Computed values

Crystal  Symmetry  Case  Functional  Remark  Defect formation energy [eV]
La9ScSn2  P4/mmm  neutral hydrogen at an interstitial site (H_i), 24-atom supercell, elemental reference states  HSE06  doubtful: it includes the strain energy of another functional's geometry  -0.92
MnRu2As  P4/mmm  neutral hydrogen at an interstitial site (H_i), 32-atom supercell, elemental reference states  r²SCAN  -  0.63
Hf2TiInN  P4/mmm  neutral nitrogen vacancy defect (VN), 30-atom supercell, elemental reference states  MACE-MPA-0+D3(BJ) (machine-learned potential)  -  4.30
ZrRhAs  P31m  neutral rhodium vacancy defect (VRh), 27-atom supercell, elemental reference states  HSE06  doubtful: it includes the strain energy of another functional's geometry  1.77
Ga3As2Sb  R3  neutral Ga-on-As antisite (site 1 of 2), 24-atom cell, from the pure elements  AM05  doubtful: it includes the strain energy of another functional's geometry  1.68
K2Li2HfSe4  C2/m  neutral selenium vacancy defect (VSe) (3-fold site), 27-atom supercell, elemental reference states  HSE06  doubtful: it includes the strain energy of another functional's geometry  4.15
Co8NiB2Si4  I-42m  neutral Ni-on-Co antisite, 30-atom cell, from the pure elements  HSE06  doubtful: it includes the strain energy of another functional's geometry  -0.68
Sr2Ir2O7  Fd-3m  neutral Ir vacancy, 44-atom cell, from the pure elements  PBEsol  -  5.09